First-principles data

We ran PET-OMat-S (machine-learned potential) on ordered ZnSiP0.5As1.5 [C2, No. 5] (biaxially strained by +2% in the (001) plane) and found that its energy relative to the unstrained cell is 7.356 meV/atom and its mean in-plane stress, positive in tension is 2.664 GPa.

We ran DFT-HSE06 on ordered LiIn0.5Ga0.5Se2 [I-4, No. 82] and found that its energy of formation is -1.03 eV per atom.

When HfIrCu2 [P4/mmm, No. 123] (lattice fixed to that of HfIrRh2) is calculated with DFT-HSE06, the theoretical band gap is 0.00 eV.

We ran HISS+SOC on NaN3 (sodium azide) [I4/mcm, No. 140] and found that its theoretical smallest direct gap is 5.477 eV.

We ran DFT-r2SCAN on Pd7Au [C2/m, No. 12] and found that its volume is 15.3 Å³ per atom.

When WVZrSnS8 [P-1, No. 2] is calculated with DFT-r2SCAN, the volume is 21.7 Å³ per atom.

When CaCdZnO3 [P21/m] is calculated with DFT-r2SCAN, the energy of formation is -1.97 eV per atom.

We ran DFT-PBEsol on Sc4SnB2Se [P-6m2] and found that its energy of formation is -0.65 eV per atom.

When Cu4In3AuSn4 [I-42m, No. 121] is calculated with DFT-PBEsol, the bulk modulus is 77 GPa.

When ordered VS1.5Se0.5 [Pm, No. 6] is calculated with rVV10, the volume is 18.5 Å³ per atom.

When RhPSe [P213] (at 10 GPa) is calculated with HSE12s (remark: without LO-TO splitting), the top optical phonon is 446 cm⁻¹.

When PbSi7C2Ge6 [Imm2, No. 44] (under uniaxial strain of +1.6% in the [001] direction) is calculated with MACE-MPA-0 (machine-learned potential), the volume is 19.6 Å³ per atom.

We ran PET-OMat-S (machine-learned potential) on WNbMo4 [P-3m1, No. 164] and found that its volume is 16.2 Å³ per atom.

When Cu2GaBTe4 [I-4] is calculated with DFT-r2SCAN, the lowest optical phonon at the zone centre (negative if imaginary) is 63.18 cm⁻¹.

When CdSiPBi [I212121] (+2.4% uniaxial strain along [010], other dimensions held) is calculated with DFT-PBEsol, the lowest optical phonon at the zone centre (negative if imaginary) is 33.89 cm⁻¹.

When SiP (silicon monophosphide) [I4mm, No. 107] is calculated with DFT-HSE06, the density of states within about 0.2 eV of the Fermi level is 0.164 states/eV per atom and the mean Fermi velocity is 17.08 10⁵ m/s.

When ScCd2BiO6 [R3, No. 146] is calculated with DFT-PBEsol, the bulk modulus is 147 GPa.

When Ge2Si [P3m1, No. 156] (biaxially strained by -1.5% in the (0001) plane) is calculated with GW (G0W0 from HSE06), the theoretical band gap is 0.99 eV.

When HfAu5Al4 [P4/mmm, No. 123] is calculated with vdW-DF2, the energy of formation is -0.28 eV per atom.

When Ga2Al2N3P [Cmm2, No. 35] is calculated with r²SCAN0, the theoretical band gap is 1.81 eV.

When Bi2Se2Te [I4/mmm, No. 139] is calculated with DFT-r2SCAN, the energy of formation is -0.07 eV per atom. Experimentally, Bi2Se2Te (R-3m) has a formation enthalpy of -128 kJ/mol.

When Co2IrAl3 [P4/mmm, No. 123] is calculated with DFT-PBEsol, the transverse speed of sound in a polycrystal is 3.669 km/s and the elastic Debye temperature is 530.1 K.

When Sr2MgSe3 [P-3m1, No. 164] is calculated with TASK, the hole mass (harmonic mean over directions) is 0.545 m_e.

We ran DFT-PBEsol on CdSnSiO5 [C2/c] (at 4 GPa) and found that its volume is 11.8 Å³ per atom.